Simulation summary

* monoclinic GeAs (C2/m): rev-vdW-DF2 mean atomic volume 23.7 Å³ per atom